InSbSe [Pbam, orthorhombic] was studied in DFT-r2SCAN, where its K0 equals 16 GPa.